Σ9(114) GB in Mo (model 2)
functional: LDA (Quantum ESPRESSO, on a learned potential's structure, mesh ang: 45)
grain boundary energy: 2.318 J/m²